{"compound": "NiAl12", "space_group": "Im-3", "system": "(001) surface, 11.2 Å film", "method": "HSE12s", "computed band-gap energy [eV]": 0.00}
{"compound": "VPt2S4Te2", "space_group": "C2/m", "system": "sheet, 1 layer", "method": "rVV10", "formation energy [eV/atom]": -0.30}
{"compound": "ordered Hg0.5Zn0.5S0.5Te0.5", "space_group": "P63mc", "system": "I atom occupying a Te lattice site, 1-in-8 replacement", "method": "AM05", "remark": "doubtful: it includes the strain energy of another functional's geometry", "energy of substitution [eV]": 0.26}
{"compound": "TlCuHfS3", "space_group": "Cmcm", "system": "(110) surface, 3.5 Å film", "method": "LDA", "remark": "doubtful: it includes the strain energy of another functional's geometry", "surface energy per unit area [J/m²]": 1.02}
{"compound": "Co-Ni compound CoNi", "space_group": "P-3m1", "system": "neutral Co-on-Ni antisite, 36-atom host supercell, Ni-rich regime", "method": "PBEsol", "defect formation enthalpy ΔHf [eV]": 0.00}
{"compound": "ordered Pd5Se0.5S0.5", "space_group": "P-1", "method": "PBEsol", "density of states within about 0.4 eV of the Fermi energy [states/eV per atom]": 0.803, "G_VRH [GPa]": 43.81, "Hill-averaged Young's modulus [GPa]": 121.5, "highest Gamma-point phonon wavenumber of the calculated cell [cm⁻¹]": 301.6, "νH": 0.387, "longitudinal sound velocity vl (polycrystalline) [km s⁻¹]": 4.623}
{"compound": "SrIrSi", "space_group": "P4/nmm", "system": "(100) surface, 12.2 Å film", "method": "HSEsol", "computed band-gap energy [eV]": 0.00}
{"compound": "ordered Hf0.6Ti0.4C", "space_group": "Immm", "method": "PBEsol", "density of states within about 0.2 eV of the Fermi energy [states/eV per atom]": 0.146, "G_VRH [GPa]": 184.2, "Hill-averaged Young's modulus [GPa]": 445.6, "νH": 0.210, "longitudinal sound velocity vl (polycrystalline) [km s⁻¹]": 7.037, "transverse wave speed cT in a polycrystalline solid [km s⁻¹]": 4.265}